compound & symmetry & system & theory & remark & O 1s binding energy shift with respect to the corresponding site in the pristine bulk [eV] & O 1s core-level shift with respect to the site-averaged pristine bulk value [eV] \\
\hline
indium gallium zinc oxide (InGaZnO$_4$) & P2/m & niobium-for-gallium substitution, Ga and Zn ordered in rows, charge +2, atom: O with 1 Nb at 1.84 Å and 2 Zn at 2.04 Å, 1.8 Å from the defect & HSE06 ΔSCF on r²SCAN geometries & such values missed their lab check & 1.46 & 1.52 \\